Calculated properties

We ran PBEsol on the LiGaO2 (001) surface in P41212, No. 92 (9.6 Å film) and found that its EA is 3.73 eV.